monoclinic Zr6MoAg (C2/m), (100) slab, thickness t = 9.3 Å by DFT-PBEsol → surface energy γ 1.69 J/m²
tetragonal Hf2ZrNi (P4/mmm), (110) slab, thickness t = 4.5 Å by DFT (LDA) (remark: doubtful: it includes the strain energy of another functional's geometry) → surface energy γ 1.81 J/m²
LaNiGa3 (I-4m2), (100) surface, 6.3 Å film by DFT-PBEsol → surface energy γ 1.20 J/m²
tetragonal Sc5RhGa4 (P4/mmm), (101) slab, thickness t = 12.9 Å by DFT-PBEsol → surface energy γ 1.62 J/m²
monoclinic LaYCrN4 (P2_1/m), (100) slab, thickness t = 10.5 Å by OFR2 (remark: doubtful: it includes the strain energy of another functional's geometry) → surface energy γ 1.30 J/m²
tetragonal MnAg3S4 (I-42m), (100) slab, thickness t = 11.2 Å by DFT (LDA) (remark: doubtful: it includes the strain energy of another functional's geometry) → surface energy γ 0.57 J/m²
orthorhombic SrZn (Pnma), (001) slab, thickness t = 6.2 Å by PET-MAD-S 1.6 (machine-learned potential) → surface energy γ 0.55 J/m²
hexagonal Nb4InB2P (P-6m2), (11-20) slab, thickness t = 4.9 Å by DFT-HSE06 (remark: doubtful: it includes the strain energy of another functional's geometry) → surface energy γ 2.80 J/m²
monoclinic ZrGeO4 (P2_1/c), (010) slab, thickness t = 9.3 Å by DFT-PBEsol → surface energy γ 1.05 J/m²
orthorhombic Cs2CaClI3 (Immm), (010) slab, thickness t = 12.1 Å by SG4 (remark: doubtful: it includes the strain energy of another functional's geometry) → surface energy γ 0.10 J/m²
tetragonal BaAu2InBi (I-4m2), (100) slab, thickness t = 9.4 Å by DFT-PBEsol → surface energy γ 0.65 J/m²
tetragonal W3MoCr2 (P4/mmm), (101) slab, thickness t = 11.6 Å by DFT (LDA) (remark: doubtful: it includes the strain energy of another functional's geometry) → surface energy γ 3.82 J/m²
ZrPd2Cu (I4/mmm), (100) surface, 3.9 Å film by EAM (force field) → surface energy γ 1.86 J/m²
orthorhombic CdZnS2 (Pna2_1), (010) slab, thickness t = 11.9 Å by vdW-DF2 (remark: doubtful: it includes the strain energy of another functional's geometry) → surface energy γ 0.44 J/m²
rhombohedral MgHfO3 (R-3), (10-11) slab, thickness t = 8.7 Å by DFT-PBEsol → surface energy γ 1.58 J/m²
tetragonal ZrW2MoN2 (P4mm), (110) slab, thickness t = 8.5 Å by DFT-r2SCAN → surface energy γ 1.94 J/m²
cubic NbNi2Sn (Fm-3m), (110) slab, thickness t = 8.7 Å by PET-OMat-S (machine-learned potential) → surface energy γ 1.27 J/m²
monoclinic In2ZrTe3 (C2/m), (010) slab, thickness t = 19.2 Å by vdW-DF3-opt2 → surface energy γ 0.60 J/m²
tetragonal Li4OBr2 (I4/mmm), (100) slab, thickness t = 5.8 Å by WC (remark: doubtful: it includes the strain energy of another functional's geometry) → surface energy γ 0.42 J/m²
trigonal Hf2Ni4ZnAl (P-3m1), (10-10) slab, thickness t = 3.5 Å by DFT-HSE06 (remark: doubtful: it includes the strain energy of another functional's geometry) → surface energy γ 2.55 J/m²
tetragonal Ta3TiVC5 (I4mm), (110) slab, thickness t = 6.6 Å by DFT-r2SCAN → surface energy γ 1.59 J/m²
LiBiF4 (I41/a), (101) surface, 9.6 Å film by SevenNet-0 (machine-learned potential) → surface energy γ 0.56 J/m²
monoclinic In2ZrCl6 (C2/m), (001) slab, thickness t = 22.9 Å by DFT-r2SCAN (remark: doubtful: it includes the strain energy of another functional's geometry) → surface energy γ 0.04 J/m²
tetragonal CsO4Br (I4_1/amd), (001) slab, thickness t = 14.8 Å by DFT-HSE06 → surface energy γ 0.08 J/m²
orthorhombic Zr3NbN3 (Cmcm), (110) slab, thickness t = 12.6 Å by WC (remark: doubtful: it includes the strain energy of another functional's geometry) → surface energy γ 3.04 J/m²
CrB-type NbB (Cmcm), (100) slab, thickness t = 9.8 Å by optB88-vdW (remark: doubtful: it includes the strain energy of another functional's geometry) → surface energy γ 3.91 J/m²
tetragonal Ni3Si (I4/mmm), (100) slab, thickness t = 3.5 Å by DFT-PBEsol → surface energy γ 2.38 J/m²
tetragonal VMn2Al5 (I4/mmm), (100) slab, thickness t = 9.5 Å by DFT-r2SCAN (remark: doubtful: it includes the strain energy of another functional's geometry) → surface energy γ 1.73 J/m²
BaPdZn2 (Cmcm), (001) surface, 15.1 Å film by DFT-r2SCAN → surface energy γ 0.75 J/m²
monoclinic CoPd2 (C2/m), (001) slab, thickness t = 11.9 Å by MACE-MPA-0 (machine-learned potential) → surface energy γ 1.23 J/m²
tetragonal HfNi4P2 (P4_2/mnm), (001) slab, thickness t = 7.1 Å by DFT-HSE06 (remark: doubtful: it includes the strain energy of another functional's geometry) → surface energy γ 2.07 J/m²
SrTiNiAs2 (I-4m2), (100) surface, 5.9 Å film by SevenNet-0 (machine-learned potential) → surface energy γ 0.81 J/m²